Calculated properties

r2SCAN+rVV10 gives the etch step (*Ge)2(*GeH)Ge(OH) + HBr(g) → (*Ge)2(*GeH)GeBr + H2O(g) (HBr replacing OH) on Ge(100)-(2×1) surface with one OH and one H per dimer (all OH on the same side of the dimer row) (at the Ge whose 1.80 Å bond ruptures, initially bound to O at 1.80 Å and to Ge at 2.44, 2.45 and 2.52 Å, lateral cell area 1.28 nm²) (remark: the saddle covers only a later part of the step; so low a frequency is only rough) a lower bound on the transition state's imaginary frequency of 68 cm-1.
r2SCAN+rVV10 predicts that the etch step (*Si)3Si(CH3) + HCl(g) → (*Si)3SiCl + CH4(g) (HCl replacing CH3) on CH3-terminated Si(111) (one CH3 per top-layer Si) (supercell cross-section 1.15 nm²) (remark: so low a frequency is only rough) has a lower bound on the transition state's imaginary frequency of 96 cm-1.
r2SCAN+rVV10 gives the etch step (*N)SiF3 + CF4(g) → *N(CF3) + SiF4(g) (CF4 breaking the last Si-N back bond; once the site has reacted with 2 HF) on non-crystalline Si3N4 with areal densities of 4.3 fluorine atoms/nm² and 4.3 NH groups/nm² (Si site with initial Si-F bond lengths of 1.57, 1.58 and 1.58 Å and Si-N of 1.67 Å, cleavage of the 1.67 Å bond, 1.16 nm² surface cell) (remark: a structure isn't fully relaxed; one patch of a glass that a learned potential made; one site of one small amorphous model; the surface is metastable, as it has a lower form; so low a frequency is only rough) a lower bound on the transition state's imaginary frequency of 172 cm-1.
r2SCAN+rVV10 gives the etch step *Al + *OH + HF(g) + H2O(g) → *Al-F + H2O(g) + H2O(g) (HF turning OH into H2O, with H2O as the proton's relay) on AlN(10-10), with one OH on each top Al and one H on each top N (0.93 nm² cell) (remark: the surface is metastable, as it has a lower form) a lower bound on the transition state's imaginary frequency of 553 cm-1.
r2SCAN+rVV10 gives the etch step H(g) → H (on the site's neighbour Si), with the surface's Si-Si parted (the first reaction of H• near the Ge-Si back bond of (*Ge)(*Si)(*SiCl)GeCl) on Si0.5Ge0.5(100)(2×1) with two Cl per dimer (one on each atom) (near the site: one Si that starts bonded to Si at 2.35, Si at 2.37, Si at 2.38 and Ge at 2.41 Å, 1.22 nm² cell) (remark: one random arrangement of the alloy; the saddle may be that of another motion; so low a frequency is only rough) a lower bound on the transition state's imaginary frequency of 156 cm-1.
r2SCAN+rVV10 predicts that the etch step *GeF2 + *O + HF(g) + H2O(g) → *GeF2-F + *O-H + H2O(g) (HF splitting its H-F bond over GeF2 and O, with H2O as the proton's relay) on fluorinated rutile GeO2(110), with 5.6 terminal F and 5.6 bridging F per nm² (at a site with one Ge that starts bonded to O at 1.84, O at 1.84, O at 1.86, O at 1.86, F at 1.92 and F at 1.92 Å, 1.07 nm² cell) (remark: other bonds change too; sensitive to the slab's thickness; the saddle covers only part of the step; so low a frequency is only rough) has a lower bound on the transition state's imaginary frequency of 160 cm-1.
r2SCAN+rVV10 gives the reaction O-H* + Si2Cl6 → O-Si(SiCl3)Cl2* + HCl (first ligand exchange; SiCl3 = trichlorosilyl) on hydroxylated monoclinic ZrO2(-111), with 4.5 bridging OH per nm² (slab area 1.33 nm² per cell) (remark: the saddle covers only part of the step; so low a frequency is only rough) a lower bound on the transition state's imaginary frequency of 138 cm-1.
r2SCAN+rVV10 gives the reaction O-AlMe2* + Me2NNH2 → O-AlMe(NHNMe2)* + CH4 (co-reactant's ligand exchange; following O-H* + AlMe3 → O-AlMe2* + CH4; the grafted Al is bonded to one O and one OH of the surface) on α-cristobalite SiO2(101) with a single-silanol density of 4.9 nm⁻² (slab area 1.63 nm² per cell) a lower bound on the transition state's imaginary frequency of 849 cm-1.